DFT results

dehydrated a-SiO2 (1.4 free OH nm⁻², strained and exposed Si), reaction O-H* + Ge2H6 → O-GeH2(GeH3)* + H2, cell footprint 1.45 nm²
functional: HSE06-D3(BJ)//r2SCAN+rVV10
remark: r2SCAN+rVV10 missed its lab check on barriers; one patch of a glass that a learned potential made; the slab has a lower form
reaction barrier from the adsorbed state: 2.10 eV
apparent activation energy relative to the separated reactants: 1.41 eV

Cl-covered Si(001)-2×1, with one C atom just under the site, reaction SiH4(g) + Cl* → H* + SiH3Cl(g) (exchange with a surface group; the two bonds swap partners) at a surface Si atom, 2.36 nm² cell
functional: r2SCAN+rVV10
remark: not checked against measurements
energy barrier measured from the adsorbed state: 1.48 eV
TS energy vs. separated reactants: 1.34 eV
Ea,rev (from adsorbed products): 1.62 eV
Ea,overall incl. desorption (largest energy increase from any state to a later one): 1.48 eV

Mo(110) (clean surface), reaction C4H7O* + H2O → butanal + OH* at a full inhibitor layer of butanal (bound by butanal → C4H7O* + ½ H2; 5.9 per nm²), cell footprint 1.54 nm²
functional: optB88-vdW//r2SCAN+rVV10
remark: r2SCAN+rVV10 missed its lab check on layers' densities and losses; a higher saddle may lie on the way; the reference surface relaxed to a lower form
reaction barrier from the adsorbed state: 0.67 eV
apparent activation energy relative to the separated reactants: 0.53 eV

Si(111), with one H on each top Si atom, reaction Si-H* + HfCl4 → Si-HfCl3* + HCl (ligand exchange on a hydrogen-ended surface), 1.15 nm² cell
functional: ωB97M-V//r2SCAN+rVV10
remark: not checked against measurements
energy barrier measured from the adsorbed state: 2.21 eV
TS energy vs. separated reactants: 1.77 eV
Ea,rev (from adsorbed products): 0.42 eV
Ea,overall incl. desorption (largest energy increase from any state to a later one): 2.21 eV

otherwise H-passivated Ge(001)-2×1 surface, reaction PH3(g) → PH2* + H* (dissociative adsorption; PH2 goes to the Ge atom and H to the Sn atom) at the two atoms of one dimer (bare Ge and bare Sn), cell cross-section 2.56 nm² parallel to the surface
functional: r2SCAN+rVV10
remark: this method missed its lab check on barriers
energy barrier measured from the adsorbed state: 0.98 eV
TS energy vs. separated reactants: -0.05 eV
Ea,rev: 1.31 eV

hydroxylated (0001) surface of α-Al2O3 with a bridging OH density of 15.3 nm⁻², reaction O-H* + O-MoF5* → (O)2MoF4* + HF (later ligand exchange; following O-H* + MoF6 → O-MoF5* + HF; the grafted Mo is bonded to one O of the surface), cell cross-section 1.37 nm² parallel to the surface
functional: HSE06-D3(BJ)//r2SCAN+rVV10
remark: r2SCAN+rVV10 missed its lab check on barriers; a higher saddle may lie on the way; a lower path may exist
Ea: 1.58 eV
Ea,rev (from adsorbed products): 1.10 eV

clean (111) surface of Rh, reaction C5H5* → C5H4* + H* (ligand's decomposition on a metal; following CpH → C5H5* + H), cell cross-section 0.99 nm² parallel to the surface
functional: rev-vdW-DF2//r2SCAN+rVV10
remark: its electronic state is in doubt; r2SCAN+rVV10's magnetism here may be an artefact
Ea: 1.13 eV
Ea,rev: 0.45 eV

Al(111) bearing 0.9 terrace Cl per nm², etch step *AlCl + *Cl → AlCl2(g) (the Al is an adatom, and takes Cl from the terrace), simulation cell with a 1.10 nm² cross-section parallel to the surface
functional: r2SCAN+rVV10
remark: not checked against measurements; the saddle may be that of another motion
Ea: 0.04 eV
reverse activation barrier relative to the adsorbed products: 0.39 eV

(110) surface of germanium with every outermost atom terminated by a single hydrogen atom, etch step (*Ge)(*GeH)GeF2 + HCl(g) → (*Ge)GeClF2 + *GeH2 (HCl breaking the Ge-Ge chain bond; once the site has reacted with 1 HF), computational cell spanning 1.36 nm² in the surface plane
functional: rev-vdW-DF2//r2SCAN+rVV10
remark: r2SCAN+rVV10 missed its lab check on barriers
activation energy Ea with respect to the adsorbed reactant state: 1.43 eV
ETS (relative to separated reactants): 1.15 eV
Ea,rev: 0.75 eV

hydroxylated monoclinic HfO2(-111) with 2.3 terminal and 2.3 bridging OH/nm², reaction O-H* + Hf(NMe2)4 → O-Hf(NMe2)3* + HNMe2 (first ligand exchange), cell cross-section 1.31 nm² parallel to the surface
functional: ωB97M-V//r2SCAN+rVV10
remark: r2SCAN+rVV10 missed its lab check on barriers
energy barrier measured from the adsorbed state: 0.12 eV
TS energy vs. separated reactants: -3.22 eV
Ea,rev (from adsorbed products): 0.40 eV

Cu(111) (clean surface), reaction Mo(NtBu)2(NMe2)2 → Mo(NtBu)(NMe2)2* + NtBu* (Mo(NtBu)2(NMe2)2 = bis(tert-butylimido)bis(dimethylamido)molybdenum), cell footprint 1.48 nm²
functional: r2SCAN+rVV10
remark: this method missed its lab check on barriers
reaction barrier from the adsorbed state: 1.16 eV
apparent activation energy relative to the separated reactants: -0.81 eV

bare rutile SnO2(110), ligand transfer O* + Hhfac → O-H* + hfac*, which hands hfac to a top Sn atom (originally bonded to 5 O), 1.29 nm² cell
functional: rev-vdW-DF2//r2SCAN+rVV10
remark: not checked against measurements; a lower path may exist; sensitive to the slab's thickness
energy barrier from the adsorbed state: 0.22 eV
ETS relative to the separated reactants: -1.02 eV
reverse reaction barrier: 1.49 eV
overall barrier (largest rise from any state to a later one): 0.22 eV

model ruthenium native oxide, disordered RuO2 on Ru(0001), OH density 3.8 per nm², reaction Hacac → acac* + H* (by O-H scission; Hacac = acetylacetone (enol)), cell footprint 1.57 nm²
functional: rev-vdW-DF2//r2SCAN+rVV10
remark: r2SCAN+rVV10 missed its lab check on barriers; a lower path may exist; its electronic state is in doubt; one patch of a glass that a learned potential made
reaction barrier from the adsorbed state: 0.46 eV
apparent activation energy relative to the separated reactants: -0.52 eV

Ru(0001) (clean surface), reaction CoCp2 → C10H9Co* + H* (by C-H scission; CoCp2 = bis(cyclopentadienyl)cobalt), cell footprint 1.01 nm²
functional: r2SCAN+rVV10
remark: this method missed its lab check on barriers
reaction barrier from the adsorbed state: 0.31 eV
apparent activation energy relative to the separated reactants: -1.61 eV

phosphosilicate glass with one P to eight Si (modelled as Si32P4O74), reaction Si-O + H2 → Si-H + H-O of one molecule with one Si-O bond, at the bond with the lowest transition state found
functional: r2SCAN on r2SCAN+rVV10 geometries
remark: barely checked against measurements; the glass is a bond-switching model; probably about 0.2 eV too low, to judge by coupled cluster on molecules
activation energy relative to the molecule's lowest-energy state next to the bond: 2.12 eV

clean β-Ga2O3(010), ligand transfer O* + COCl2 → O-COCl* + Cl*, which hands Cl to a top Ga atom (originally bonded to 3 O), simulation cell with a 1.37 nm² cross-section parallel to the surface
functional: r2SCAN+rVV10
remark: not checked against measurements; the surface is metastable, as it has a lower form
energy barrier from the adsorbed state: 0.26 eV
ETS relative to the separated reactants: -0.76 eV
reverse reaction barrier: 2.25 eV
overall barrier (largest rise from any state to a later one): 0.26 eV

unpassivated clean AlN(10-10) surface, reaction Be (adatom) + Al (top layer) → Be (top layer) + Al (adatom) (an adatom's exchange into the top layer), cell cross-section 1.23 nm² parallel to the surface
functional: rev-vdW-DF2//r2SCAN+rVV10
remark: not checked against measurements
Ea: 1.06 eV
Ea,rev: 1.82 eV

TiN(111), with a full layer of O in the places of the next N, and H on one O in three, reaction O-H* + HfCp2Cl2 → O-Hf(C5H5)Cl2* + CpH (HfCp2Cl2 = dichlorobis(cyclopentadienyl)hafnium), 0.93 nm² cell
functional: RPBE//r2SCAN+rVV10
remark: r2SCAN+rVV10 missed its lab check on barriers; a structure isn't fully relaxed; the path was followed in a higher electronic state
reaction barrier from the adsorbed state: 2.07 eV
apparent activation energy relative to the separated reactants: 2.20 eV

clean Si(001)-(2×1) surface with one Sn substituted just below the reaction site, reaction SiH4(g) → SiH3* + H* (dissociative adsorption) at the two atoms of one dimer (bare Si and bare Si), cell cross-section 2.36 nm² parallel to the surface
functional: rev-vdW-DF2//r2SCAN+rVV10
remark: r2SCAN+rVV10 missed its lab check on barriers
energy barrier measured from the adsorbed state: 0.29 eV
TS energy vs. separated reactants: -0.03 eV
Ea,rev: 1.98 eV

bare Pt(111), reaction Mo(PhEt)2 → C16H19Mo* + H* (by C-H scission; Mo(PhEt)2 = bis(ethylbenzene)molybdenum), 1.07 nm² cell
functional: RPBE//r2SCAN+rVV10
remark: r2SCAN+rVV10 missed its lab check on barriers; crowded by its periodic images; the adsorbed molecule has a nearly broken bond
reaction barrier from the adsorbed state: 1.18 eV

Ti(0001) bearing 5.1 terrace Cl per nm², etch step *TiCl2 + *Cl → TiCl3(g) (the Ti is an adatom, and takes Cl from the terrace), simulation cell with a 1.19 nm² cross-section parallel to the surface
functional: rev-vdW-DF2//r2SCAN+rVV10
remark: not checked against measurements; a higher saddle may lie on the way; its electronic state is in doubt; r2SCAN+rVV10's magnetism here may be an artefact
Ea: 0.28 eV

a-Si3N4 with 4.3 NH2/nm² and 4.3 NH/nm², reaction NH2* + CF3C2H4SH → C3H4F3S* + NH3, cell footprint 1.16 nm²
functional: r2SCAN+rVV10
remark: this method missed its lab check on barriers; its edge-sharing tetrahedra may be unusually reactive; one patch of a glass that a learned potential made; the slab has a lower form
reaction barrier from the adsorbed state: 0.94 eV
apparent activation energy relative to the separated reactants: 0.15 eV

amorphous SiOCN containing 11 atomic percent hydrogen (modeled as Si40O40N18C10H14), reaction Si-C + NH3 → Si-NH2 + H-C of one molecule with one Si-C bond, typical-bond average, N = 3
functional: rev-vdW-DF2 on r2SCAN+rVV10 geometries
remark: barely checked against measurements; the glass is a bond-switching model; probably about 0.2 eV too low, to judge by coupled cluster on molecules; at some sites it includes the molecule's move from another atom, where it may react more easily
activation energy relative to the molecule's lowest-energy state next to the bond: 2.50 eV

bare (10-10)-oriented wurtzite ZnO substrate, reaction Hf(NEtMe)4 → Hf(NEtMe)3* + NEtMe* (dissociative adsorption), cell cross-section 1.34 nm² parallel to the surface
functional: HSE06-D3(BJ)//r2SCAN+rVV10
remark: r2SCAN+rVV10 missed its lab check on barriers; a higher saddle may lie on the way; a lower path may exist; crowded by its periodic images; other bonds change too; the saddle covers only a later part of the step
energy barrier measured from the adsorbed state: 0.76 eV
TS energy vs. separated reactants: -3.22 eV
Eb,rev from an intermediate state: 0.50 eV

Cl-covered Si0.5Ge0.5(001)-2×1, strained to the lattice of Si (−2.0%), reaction SiH4(g) + Cl* → H* + SiH3Cl(g) (exchange with a surface group; the two bonds swap partners) at a surface Si atom, 2.36 nm² cell
functional: HSE06-D3(BJ)//r2SCAN+rVV10
remark: not checked against measurements; one random arrangement of the alloy
energy barrier measured from the adsorbed state: 1.47 eV
TS energy vs. separated reactants: 1.29 eV
Ea,rev (from adsorbed products): 1.41 eV
Ea,overall incl. desorption (largest energy increase from any state to a later one): 1.47 eV

clean GaN(000-1) 2x2, Ga adatom model, reaction CH4(g) → CH3* + H* (dissociative adsorption; CH3 goes to the Ga adatom and H to the N rest atom) at an adatom and the nearest rest atom (bare Ga and bare N), cell cross-section 1.05 nm² parallel to the surface
functional: HSE06-D3(BJ)//r2SCAN+rVV10
remark: r2SCAN+rVV10 missed its lab check on barriers
energy barrier measured from the adsorbed state: 0.98 eV
TS energy vs. separated reactants: 0.74 eV
Ea,rev: 3.50 eV
overall energy barrier (largest rise from any state to a later one): 0.98 eV